Cs2HfI2Br4 in I4/mmm, tetragonal by r²SCAN+rVV10 shifted to the HSE06 gap => onset of direct absorption at 1 per μm 3.79 eV, calculated onset above band gap 0.17 eV, onset of direct absorption at 10 per μm 3.96 eV, direct absorption at 589 nm 0.00 per μm, efficiency of an ideal solar cell 0.5 μm thick by direct absorption 0.4 %
V4GaSn in P4/mmm, tetragonal by r2SCAN meta-GGA => unscreened plasma energy of free electrons 1.84 eV, least unscreened plasma energy over polarisations 0.77 eV, lowest plasmon 18.57 eV, sunlight absorbed by an opaque piece 47 %, daylight through a 10 nm film 15 %, width of hyperbolic range 0.00 eV
arsenic oxychloride in P21/c, monoclinic by r²SCAN+rVV10 => quadrupole coupling size (O) 7.49 MHz, highest NQR line (O) 2.14 MHz, field gradient Vzz (Cl) 21.7 ×10²¹ V/m², field gradient's asymmetry (Cl) 0.11, quadrupole coupling size (Cl) 42.8 MHz, highest NQR line (Cl) 21.5 MHz
IrGe in P63/mmc by r2SCAN meta-GGA => width of hyperbolic range 0.00 eV, mean interband ε2 from 800 to 2500 nm 15
Sb2As in C2/m, monoclinic by r²SCAN+rVV10 => permittivity at 633 nm (ε1) -30, permittivity at 633 nm (ε2) 20
Nb6FeGa2 in P-62m, hexagonal by r2SCAN meta-GGA => electrons per atom (filled shells, Ga 4p) 2.3, band centre from the Fermi level (filled shells, Ga 4p) -2.52 eV
PdInSb in F-43m by r2SCAN meta-GGA => bulk modulus 91 GPa
BaSr2Al6 in P6/mmm by r2SCAN meta-GGA => states at the Fermi level per eV per atom of its element (Ba 5d) 0.52, states at the Fermi level per eV per atom of its element (Sr 4d) 0.42, states at the Fermi level per eV per atom of its element (Al 3p) 0.47
BaPtAl4 in Pmma by r2SCAN meta-GGA => formation energy -0.6 eV per atom
ZnFeSnO4 in P4122, tetragonal by r²SCAN+U => electrons per atom (filled shells, Sn 5p) 0.9, band centre from the valence band top (filled shells, Sn 5p) -5.71 eV, electrons per atom (filled shells, O 2p) 5.2, band centre from the valence band top (filled shells, O 2p) -4.28 eV
NaW2O5(AsO4) in P212121, orthorhombic by r2SCAN meta-GGA => mean Bader charge (Na) 0.91 e, mean Bader charge (W) 3.15 e, mean Bader charge (As) 2.88 e, mean Bader charge (O) -1.12 e
CoMnB2O5 in P-1, triclinic by r²SCAN+U => mean Bader basin volume (Co) 9.4 Å³, mean Bader basin volume (Mn) 10.3 Å³, mean Bader basin volume (B) 1.5 Å³, mean Bader basin volume (O) 13.6 Å³